Calculated properties

Within PBEsol, Na4BrF3 [Pm-3m, #221] (remark: doubtful: the cell and its end members may not have kept one structure) is found to have an energy of mixing from NaF and NaBr in the Fm-3m structure of 201.5 meV/atom.